Task: estimate the r²SCAN+D3(BJ) result for AuAl (P4/nmm).
Answer: electronic density of states near the Fermi level (within about 0.4 eV) 0.262 states/eV per atom

Q: What does DFT-HSE06 give for platinum lead germanide (Pt10PbGe) (P-1)?
A: The electronic density of states near the Fermi level (within about 0.4 eV) is 0.564 states/eV per atom.

Task: estimate the HISS result for intermetallic SrPt4Ag (F-43m).
Answer: electronic density of states near the Fermi level (within about 0.4 eV) 0.420 states/eV per atom, polycrystalline shear modulus in the Voigt-Reuss-Hill approximation 62.30 GPa, E_Hill 164.7 GPa, elastic constant C11 222.4 GPa, elastic constant C12 119.4 GPa and elastic constant C44 70.76 GPa

Q: What does DFT-r2SCAN give for intermetallic Na2Li (Cmcm)?
A: The electronic density of states near the Fermi level (within about 0.4 eV) is 0.445 states/eV per atom and the alloy formation energy referenced to the P63/mmc phases of sodium and lithium is 37.80 meV per atom.

Task: estimate the DFT-PBEsol result for barium manganese cobalt antimonide (Ba2MnCo3Sb4) (C222).
Answer: electronic density of states near the Fermi level (within about 0.4 eV) 0.897 states/eV per atom, spin polarization near EF -21.89 %, maximum local spin moment 3.142 Bohr magnetons, E_mix (ref. BaCo2Sb2 and BaMn2Sb2, both I4/mmm) 18.31 meV per atom and maximum zone-centre phonon frequency ω_max of the modelled cell 240.0 cm-1

Task: estimate the PBEsol+SOC result for intermetallic MnFeAl4 (P4/mmm).
Answer: electronic density of states near the Fermi level (within about 0.4 eV) 0.523 states/eV per atom, maximum local spin moment 1.081 Bohr magnetons and maximum magnitude of the site-projected orbital moment 0.021 Bohr magnetons

Q: What does DFT-r2SCAN give for Zr2VCrGe2 (Immm) (remark: doubtful: the cells may be in different spin or electronic states, so their differences needn't come from the stated change)?
A: The electronic density of states near the Fermi level (within about 0.4 eV) is 0.437 states/eV per atom and the maximum zone-centre phonon frequency ω_max of the modelled cell is 289.6 cm-1.

Q: What does mBEEF give for rock salt HgSe?
A: The electronic density of states near the Fermi level (within about 0.4 eV) is 0.451 states/eV per atom.

Task: estimate the rVV10 result for Hf2ZrSe3Te3 (P31m).
Answer: electronic density of states near the Fermi level (within about 0.4 eV) 0.257 states/eV per atom, polycrystalline shear modulus in the Voigt-Reuss-Hill approximation 19.96 GPa, E_Hill 49.43 GPa, maximum zone-centre phonon frequency ω_max of the modelled cell 205.9 cm-1, E_mix (ref. ZrSeTe and HfSeTe, both P3m1) -0.099 meV per atom and VRH Poisson's ratio 0.238

Task: estimate the DFT-PBEsol result for Ag2SO2 (Fdd2).
Answer: electronic density of states near the Fermi level (within about 0.4 eV) 0.470 states/eV per atom

In experiments on FeTe (P4/nmm), the ordered moment is 2.3 μB (for Fe, approximate).
Task: estimate the PBEsol+SOC result for iron telluride (FeTe) (P6_3/mmc).
Answer: electronic density of states near the Fermi level (within about 0.4 eV) 1.097 states/eV per atom, maximum local spin moment 2.340 Bohr magnetons and maximum magnitude of the site-projected orbital moment 0.077 Bohr magnetons

Q: What does DFT (LDA) give for TaO (Fm-3m)?
A: The electronic density of states near the Fermi level (within about 0.4 eV) is 0.668 states/eV per atom.